Simulation summary

Compound, Functional, Nearest-neighbor Mo distance at the lowest-energy site [Å], "Perpendicular height over the clean surface's highest atom, in the most favorable site [Å]", net atomic charge from Bader analysis at the most stable site [e], Absolute Hirshfeld spin moment of the adatom at its most stable site [μ_B]
one Ir adatom on the Mo(110) surface biaxially compressed by 3%, r2SCAN+rVV10, 2.42, 1.86, -0.83, 0.00